Computed values

* surface step Mo(C6H6)(CO)3* → Mo(cyclo[CCHCHCHCHCH])(CO)3* + H* on an Mo(110) surface pre-dosed with 9.1 CO per nm², cell cross-section 1.75 nm^2: rev-vdW-DF2 (remark: this method missed its lab check on clean surfaces' barriers; the barrier may be too high, as the path starts above the reactants' lowest state; it binds differently on the clean surface) energy of the transition state less that on the clean surface, both relative to the gas 2.25 eV